First-principles data

* SiO2(101) (α-cristobalite, 4.9 single silanols/nm²), band of the O-H stretch of weakly hydrogen-bonded OH bonded to Si (the lower in wavenumber of 2 such; 2 modes per cell) at the reacting site before the step O-H* + MoCl5 → O-MoCl4* + HCl, 1.6 nm² per periodic cell: rev-vdW-DF2 (remark: such values missed their lab check in r2SCAN+rVV10) ω_harm (intensity-weighted mean) 3539 cm-1
* β-Si3N4(10-10) with 4.5 NH2 and 4.5 NH per nm², band of the antisymmetric C-H stretch of CH3 bonded to N (the 3rd highest in wavenumber of 3 such; one mode per cell) at the reacting site after the step N-H* + Hf(NMe2)4 → N-Hf(NMe2)3* + HNMe2, 1.3 nm² cell: PBEsol (remark: such values missed their lab check in r2SCAN+rVV10; the product may have lower forms) vibrational frequency in the harmonic approximation 2826 cm-1
* amorphous InGaZnO4 with 6.9 OH per nm², band of the antisymmetric Mo-O stretch of O bonded to Mo (one mode per cell) at the reacting site before the step O-H* + O-MoO2Cl* → (O)2MoO2* + HCl (earlier: MoO2Cl2 binds at O-H and loses Cl as HCl), 1.2 nm² cell: PBEsol (remark: such values missed their lab check in r2SCAN+rVV10; one small patch, and a learned potential made the glass) vibrational frequency in the harmonic approximation 915 cm-1